Computed values

ScHfN$_{2}$ (Pmmn) by r2SCAN -> phonon-limited resistivity at room temperature along the most conductive direction (r2SCAN) 11.26 μΩ cm
Hf$_{2}$O (P$\bar{3}$m1) by r2SCAN -> phonon-limited resistivity at room temperature along the most conductive direction (r2SCAN) 14.45 μΩ cm, r2SCAN electrical resistivity anisotropy ratio (max/min) 2.11, Ziman resistivity ρ$_{e}$-ph at T = 77 K (r²SCAN) 2.97 μΩ cm, r2SCAN phonon-limited TCR at room temperature 0.382 % per K, Drude relaxation time at room temperature (r2SCAN) 11.6 fs, plasma energy ħω_p (r2SCAN) 4.36 eV
PmAl$_{2}$Ge$_{2}$ (P$\bar{3}$m1) by r2SCAN -> phonon-limited resistivity at room temperature along the most conductive direction (r2SCAN) 13.99 μΩ cm, r2SCAN electrical resistivity anisotropy ratio (max/min) 7.31, Ziman resistivity ρ$_{e}$-ph at T = 77 K (r²SCAN) 3.26 μΩ cm, r2SCAN phonon-limited TCR at room temperature 0.363 % per K, Drude relaxation time at room temperature (r2SCAN) 11.6 fs, plasma energy ħω_p (r2SCAN) 4.63 eV
Sc$_{3}$ZnAl$_{7}$Ge (Pmmm) by r2SCAN -> phonon-limited resistivity at room temperature along the most conductive direction (r2SCAN) 9.53 μΩ cm, r2SCAN electrical resistivity anisotropy ratio (max/min) 1.24, Ziman resistivity ρ$_{e}$-ph at T = 77 K (r²SCAN) 1.09 μΩ cm, r2SCAN phonon-limited TCR at room temperature 0.393 % per K, Drude relaxation time at room temperature (r2SCAN) 15.4 fs, plasma energy ħω_p (r2SCAN) 5.48 eV
Ti3B4C (R-3m) by r2SCAN -> phonon-limited resistivity at room temperature along the most conductive direction (r2SCAN) 6.44 μΩ cm, r2SCAN electrical resistivity anisotropy ratio (max/min) 1.09, Ziman resistivity ρ$_{e}$-ph at T = 77 K (r²SCAN) 0.17 μΩ cm, r2SCAN phonon-limited TCR at room temperature 0.555 % per K, Drude relaxation time at room temperature 53.5 fs, plasma energy ħω_p (r2SCAN) 3.71 eV
Cu$_{6}$Zn$_{6}$Al (I4/mmm) by r2SCAN -> phonon-limited resistivity at room temperature along the most conductive direction (r2SCAN) 5.15 μΩ cm, r2SCAN electrical resistivity anisotropy ratio (max/min) 1.10, Ziman resistivity ρ$_{e}$-ph at T = 77 K (r²SCAN) 1.00 μΩ cm, r2SCAN phonon-limited TCR at room temperature 0.353 % per K, Drude relaxation time at room temperature (r2SCAN) 12.7 fs, plasma energy ħω_p (r2SCAN) 8.51 eV
Li$_{2}$BC$_{9}$ (Amm2) by r2SCAN -> phonon-limited resistivity at room temperature along the most conductive direction (r2SCAN) 4.16 μΩ cm, r2SCAN electrical resistivity anisotropy ratio (max/min) 5.33, Ziman resistivity ρ$_{e}$-ph at T = 77 K (r²SCAN) 0.35 μΩ cm, phonon-limited TCR at room temperature 0.636 % per K, Drude relaxation time at room temperature (r2SCAN) 44.4 fs, plasma energy ħω_p (r2SCAN) 4.05 eV
TiVOs$_{6}$B$_{16}$ (R3m) by r2SCAN -> phonon-limited resistivity at room temperature along the most conductive direction (r2SCAN) 38.39 μΩ cm
LuHf$_{3}$Be$_{4}$Ge$_{3}$Si (P$\bar{6}$m2) by r2SCAN -> phonon-limited resistivity at room temperature along the most conductive direction (r2SCAN) 14.88 μΩ cm, r2SCAN electrical resistivity anisotropy ratio (max/min) 1.26, Ziman resistivity ρ$_{e}$-ph at T = 77 K (r²SCAN) 2.12 μΩ cm, r2SCAN phonon-limited TCR at room temperature 0.394 % per K, Drude relaxation time at room temperature 20.1 fs, plasma energy ħω_p (r2SCAN) 3.90 eV
Pd$_{2}$Cu$_{3}$ (P4/m) by r2SCAN -> phonon-limited resistivity at room temperature along the most conductive direction (r2SCAN) 2.54 μΩ cm
SrB3C3 (Pm-3n) by r2SCAN -> phonon-limited resistivity at room temperature along the most conductive direction (r2SCAN) 49.24 μΩ cm, r2SCAN electrical resistivity anisotropy ratio (max/min) 1.00, phonon contribution to the electrical resistivity at 77 K (Ziman formula) 3.49 μΩ cm, r2SCAN phonon-limited TCR at room temperature 0.477 % per K, Drude relaxation time at room temperature (r2SCAN) 3.8 fs, plasma energy ħω_p (r2SCAN) 5.13 eV
Mg$_{2}$AgB$_{3}$ (P$\bar{3}$m1) by r2SCAN -> phonon-limited resistivity at room temperature along the most conductive direction (r2SCAN) 8.58 μΩ cm, r2SCAN electrical resistivity anisotropy ratio (max/min) 2.99, Ziman resistivity ρ$_{e}$-ph at T = 77 K (r²SCAN) 0.73 μΩ cm, phonon-limited TCR at room temperature 0.564 % per K, Drude relaxation time at room temperature (r2SCAN) 17.7 fs, plasma energy ħω_p (r2SCAN) 5.00 eV
Ti$_{3}$CN$_{2}$ (P$\bar{3}$m1) by r2SCAN -> phonon-limited resistivity at room temperature along the most conductive direction (r2SCAN) 15.75 μΩ cm, r2SCAN electrical resistivity anisotropy ratio (max/min) 1.09, Ziman resistivity ρ$_{e}$-ph at T = 77 K (r²SCAN) 0.98 μΩ cm, phonon-limited TCR at room temperature 0.465 % per K, Drude relaxation time at room temperature (r2SCAN) 6.7 fs, plasma energy ħω_p (r2SCAN) 6.62 eV
V2CH2 (P-3m1) by r2SCAN -> phonon-limited resistivity at room temperature along the most conductive direction (r2SCAN) 11.15 μΩ cm, r2SCAN electrical resistivity anisotropy ratio (max/min) 1.19, Ziman resistivity ρ$_{e}$-ph at T = 77 K (r²SCAN) 0.71 μΩ cm, r2SCAN phonon-limited TCR at room temperature 0.468 % per K, Drude relaxation time at room temperature (r2SCAN) 11.4 fs, plasma energy ħω_p (r2SCAN) 5.87 eV
DyNbB$_{4}$ (P6/mmm) by r2SCAN -> phonon-limited resistivity at room temperature along the most conductive direction (r2SCAN) 6.97 μΩ cm, r2SCAN electrical resistivity anisotropy ratio (max/min) 2.04, Ziman resistivity ρ$_{e}$-ph at T = 77 K (r²SCAN) 0.56 μΩ cm, r2SCAN phonon-limited TCR at room temperature 0.507 % per K, Drude relaxation time at room temperature (r2SCAN) 28.2 fs, plasma energy ħω_p (r2SCAN) 4.54 eV
K$_{2}$Na$_{2}$Ta$_{3}$WO$_{12}$ (R3m) by r2SCAN -> phonon-limited resistivity at room temperature along the most conductive direction (r2SCAN) 37.17 μΩ cm, r2SCAN electrical resistivity anisotropy ratio (max/min) 1.16, Ziman resistivity ρ$_{e}$-ph at T = 77 K (r²SCAN) 3.58 μΩ cm, r2SCAN phonon-limited TCR at room temperature 0.446 % per K, Drude relaxation time at room temperature (r2SCAN) 14.4 fs, plasma energy ħω_p (r2SCAN) 2.96 eV